According to r2SCAN+rVV10, the HfSiS–1L GaTe interface has a rigid work of separation of 0.290 J m⁻², an equilibrium interlayer distance deq of 3.303 angstrom, a contact work function of 4.721 eV and a sheet-induced vacuum level shift of -0.103 eV.

According to r2SCAN+rVV10, monolayer InSe on Pd(100) has a rigid work of separation of 1.380 J m⁻², an equilibrium interlayer distance deq of 2.12 angstrom, a contact work function of 5.153 eV and a sheet-induced vacuum level shift of -0.410 eV.

At the r2SCAN+rVV10 level, the Mo(110)–1L Sb₂Te₃ interface (remark: the sheet didn't stay whole) shows a rigid work of separation of 2.086 J m⁻², an equilibrium interlayer distance deq of 2.412 angstrom, a contact work function of 4.668 eV and a sheet-induced vacuum level shift of -0.330 eV.

According to r2SCAN+rVV10, monolayer phosphorene on Rh(100) (remark: the sheet didn't stay whole) has a rigid work of separation of 5.632 J m⁻², an equilibrium interlayer distance deq of 1.556 angstrom, a contact work function of 5.211 eV and a sheet-induced vacuum level shift of -1.096 eV.